First-principles data

At the rev-vdW-DF2 level, 3R-TaS2 (R3m) (+1% uniaxial strain along [1-100]) shows a near-Fermi-level density of states (DOS, window half-width ≈ 0.2 eV) of 0.787 states/eV per atom, a mean Fermi speed of 2.583 10⁵ m/s, a ΔE vs. the undeformed cell of 1.014 meV per atom and a σ (uniaxial, tension positive) of 1.726 GPa.

At the DFT (PBEsol) level, Cu6ZnGa (P-6m2, hexagonal) shows a near-Fermi-level density of states (DOS, window half-width ≈ 0.2 eV) of 0.317 states/eV per atom.

At the DFT (LDA) level, CoRhAs2 (P21/m, monoclinic) shows a near-Fermi-level density of states (DOS, window half-width ≈ 0.2 eV) of 0.644 states/eV per atom.

According to OFR2, TiFeSi2 (Fm-3m, cubic) has a near-Fermi-level density of states (DOS, window half-width ≈ 0.2 eV) of 0.713 states/eV per atom, a mean Fermi speed of 3.201 10⁵ m/s, a spin polarisation near the Fermi level of 36.00 % and a maximum atom-resolved spin moment of 1.046 μ_B.

According to DFT (r2SCAN), V2SiP2S2 (P-6m2) has a near-Fermi-level density of states (DOS, window half-width ≈ 0.2 eV) of 0.448 states/eV per atom.

According to rMS-RPBEl, Cr2Nb2C3 (C2/m) has a near-Fermi-level density of states (DOS, window half-width ≈ 0.2 eV) of 0.525 states/eV per atom.

According to DFT (PBEsol), Au6In2SnSb (Pmm2) has a near-Fermi-level density of states (DOS, window half-width ≈ 0.2 eV) of 0.386 states/eV per atom.

According to rev-vdW-DF2, Ga2Bi2Te5 (P-3m1) has a near-Fermi-level density of states (DOS, window half-width ≈ 0.2 eV) of 0.389 states/eV per atom.